{"compound": "(101)-oriented alpha-cristobalite SiO2 with 4.9 Q3 Si-OH surface sites per nm²", "system": "band of the antisymmetric deformation of CH3 bonded to O (6 modes per cell) at the reacting site after the step O-H* + Si(nPr)(OMe)3 → O-Si(OMe)3* + C3H8, 1.6 nm² cell", "method": "r2SCAN+rVV10", "remark": "such values missed their lab check in r2SCAN+rVV10; the product may have lower forms", "minimum harmonic wavenumber among the band's modes [cm⁻¹]": 1480, "ν̃_harm of the band's highest-wavenumber component [cm⁻¹]": 1497}
{"compound": "a-InGaZnO4 (6.9 OH/nm²)", "system": "band of the rock of CH3 bonded to C (mixed with the twist of CH2 bonded to C and Zn; the lower in wavenumber of 2 such; 2 modes per cell) at the reacting site after the step O-H* + ZnEt2 → O-ZnEt* + C2H6, 1.2 nm² cell", "method": "r2SCAN+rVV10", "remark": "such values missed their lab check in r2SCAN+rVV10; one small patch, and a learned potential made the glass; noisy force constants; the product may have lower forms", "minimum harmonic wavenumber among the band's modes [cm⁻¹]": 942, "ν̃_harm of the band's highest-wavenumber component [cm⁻¹]": 960}